Computed values

Crystal & System & Method & Remark & ¹⁷O quadrupolar coupling constant C_Q [MHz] \\
\hline
low-density amorphous InGaZnO4 (5.24 g/cm³) & O atom (bonded to 2 In and 1 Zn; 3.17 Å from the defect) at an O vacancy (charge 0; the missing O was bonded to 1 In, 1 Ga and 1 Zn; nearest metals In at 1.4 Å, Ga at 1.4 Å, Zn at 2.6 Å, Zn at 3.4 Å and Zn at 3.5 Å) & HSE06 on r2SCAN geometries & such values missed their lab check; a learned potential made the glass; the sign means little, as η is near 1 & 5.65 \\